- perovskite SrZrO₃ with 2 Zr replaced by Hf in a supercell of 8 formula units, 1 SQS cell, unstressed, sp. gr. P21/m, apc ≤ bpc ≤ cpc: PBEsol on r2SCAN+rVV10 geometries (remark: not checked against measurements) mean Zr Born charge Z* parallel to a 5.95 e, mean Born effective charge Z*bb of Zr 5.87 e, average dynamical effective charge of zirconium in the c direction 5.90 e, mean O Born charge Z* parallel to a -2.78 e, mean Born effective charge Z*bb of O -2.80 e, average dynamical effective charge of oxygen in the c direction -2.80 e